Calculated properties

Crystal, Symmetry, System, Method, Remark, Result
ordered NiGe0.25Si0.75, #11, Ca in dilute solid solution, DFT-r2SCAN, it replaces Si; with a chemical potential of -0.31 eV for the replaced atom, heat of solution from its element 0.83 eV
ZrSi2, Cmcm, dilute B solute on Si's site, DFT-r2SCAN, with a chemical potential of -0.01 eV for the replaced atom, heat of solution from its element 0.25 eV
B2 HfRh, -, Mn in dilute solid solution, DFT-r2SCAN, it replaces Hf; with a chemical potential of -0.45 eV for the replaced atom, heat of solution from its element -0.16 eV
Ti7SiN8, Fm-3m, dilute Y solute, DFT-r2SCAN, it replaces Si; with a chemical potential of 0.0 eV for the replaced atom, heat of solution from its element -3.19 eV
Zr3Ti2Ga3, P63/mcm, dilute Al solute, DFT-r2SCAN, it replaces Ga; with a chemical potential of -1.44 eV for the replaced atom, heat of solution from its element -0.94 eV
tetragonal Fe2B, #140, dilute point defect Hf_Fe, DFT-r2SCAN, with a chemical potential of -0.19 eV for the replaced atom, heat of solution from its element 0.80 eV
EuZn2Ge2, #129, P in dilute solid solution, DFT-r2SCAN, it replaces Ge; with a chemical potential of -0.06 eV for the replaced atom, heat of solution from its element -0.51 eV
ZrGe2, #63, Ca in dilute solid solution, DFT-r2SCAN, it replaces Zr; with a chemical potential of -1.88 eV for the replaced atom, heat of solution from its element -1.01 eV
Zr4Fe2N, Fd-3m, dilute Ta solute, DFT-r2SCAN, it replaces Zr; with a chemical potential of 0.0 eV for the replaced atom, heat of solution from its element -0.49 eV
antiperovskite Ba3SnO, -, Co in dilute solid solution, r²SCAN+rVV10, it replaces Sn; with a chemical potential of -2.71 eV for the replaced atom, heat of solution from its element 1.76 eV
inverse Heusler Fe2CoGe, -, dilute point defect B_Ge, DFT-r2SCAN, with a chemical potential of -0.03 eV for the replaced atom, heat of solution from its element 1.27 eV
Nb3B4, #71, Cu in dilute solid solution, DFT-r2SCAN, it replaces B; with a chemical potential of -0.75 eV for the replaced atom, heat of solution from its element 1.33 eV
hexagonal Sb2Te, #164, V in dilute solid solution, r²SCAN+rVV10, it replaces Sb; with a chemical potential of 0.0 eV for the replaced atom, heat of solution from its element -1.14 eV
Zr3RuO, #63, Zn in dilute solid solution, DFT-r2SCAN, it replaces Ru; with a chemical potential of -1.31 eV for the replaced atom, heat of solution from its element -0.64 eV
Mn3Pd5, #65, P in dilute solid solution, DFT-r2SCAN, it replaces Mn; with a chemical potential of -0.88 eV for the replaced atom, heat of solution from its element -0.89 eV
L12 Ni3Cu, -, Te in dilute solid solution, DFT-r2SCAN, it replaces Cu; with a chemical potential of 0.0 eV for the replaced atom, heat of solution from its element 0.33 eV
Ti3Se4, #12, Pt in dilute solid solution, DFT-r2SCAN, it replaces Se; with a chemical potential of -1.81 eV for the replaced atom, heat of solution from its element 0.08 eV
Zr3Se, #62, dilute point defect F_Se, DFT-r2SCAN, with a chemical potential of -3.17 eV for the replaced atom, heat of solution from its element -3.27 eV
L12 Mn3Ge, Pm-3m, dilute Mo solute, DFT-r2SCAN, it replaces Mn; with a chemical potential of -0.05 eV for the replaced atom, heat of solution from its element 0.37 eV
L12 Fe3Ga, #221, Mn in dilute solid solution, DFT-r2SCAN, it replaces Fe; with a chemical potential of -0.14 eV for the replaced atom, heat of solution from its element -0.01 eV
L10 MnAl, -, S in dilute solid solution, DFT-r2SCAN, it replaces Al; with a chemical potential of -0.6 eV for the replaced atom, heat of solution from its element 0.64 eV
TiVMn2, #123, Y in dilute solid solution, DFT-r2SCAN, it replaces Ti; with a chemical potential of -0.21 eV for the replaced atom, heat of solution from its element 1.85 eV
Cu, Fm-3m, dilute Sc solute, DFT-r2SCAN, it replaces Cu, heat of solution from its element -0.03 eV; heat of solution at saturation 0.97 eV; change of volume 9.2 Å³ per solute atom; strongest binding with a neighbouring vacancy 0.35 eV
TaMoN, P4/nmm, dilute B solute on N's site, DFT-r2SCAN, with a chemical potential of -2.13 eV for the replaced atom, heat of solution from its element -0.44 eV